DFT results

Compound, Space group, Case, Functional, Remark, Expansion perpendicular to the sheet [Å]
Al, Fm3̄m, "brittle cleavage along a (111) sheet of As solutes occupying Al lattice sites, 3.63 As atoms/nm² (1 per 4 primitive in-plane cells), charge-neutral supercell, cleavage plane between atomic layers 2.30 Å apart, As in the crystal prior to cleavage", r2SCAN, estimated from the stress that remains, 0.11